DFT results

## (111) face of bare copper, ordered monolayer of the carboxylic acid C7H6O2 (R-COOH → RCOO* + ½ H2, R = phenyl), surface density 5.21 molecules per nm², 2 in each cell
optB88-vdW on rev-vdW-DF2 geometries results
remark: not checked against measurements; noisy by about 0.05 eV
work function Φ of the uncoated substrate: 5.08 eV

## (110) face of bare molybdenum, ordered monolayer of the carboxylic acid C19H38O2 (R-COOH → RCOO* + ½ H2, R = octadecyl), surface density 4.77 molecules per nm², 1 in each cell
r2SCAN+rVV10 on rev-vdW-DF2 geometries results
remark: not checked against measurements
work function Φ of the uncoated substrate: 4.76 eV

## bare Ru(0001), ordered monolayer of the thiol C11H25NS (R-SH → RS* + ½ H2, R = 11-aminoundecyl), 4.54 molecules per nm², 2 per cell
optB88-vdW on rev-vdW-DF2 geometries results
remark: not checked against measurements; noisy by about 0.05 eV
work function Φ of the uncoated substrate: 5.32 eV

## (111) face of bare gold, ordered monolayer of the thiol C18H38S (R-SH → RS* + ½ H2, R = octadecyl), surface density 4.58 molecules per nm², 1 in each cell
BEEF-vdW on rev-vdW-DF2 geometries results
remark: not checked against measurements; without the herringbone reconstruction
work function Φ of the uncoated substrate: 5.33 eV